DFT results

## WCoGe2Si2 in P4/mmm
DFT-LDA results
average DOS within approximately ±0.2 eV of the Fermi level: 0.336 states/eV per atom

## WNi in P4/mmm, +1.6% biaxial strain in the (001) plane
GGA-PBEsol results
lowest zone-center optical phonon frequency (negative if imaginary): 171.7 cm^-1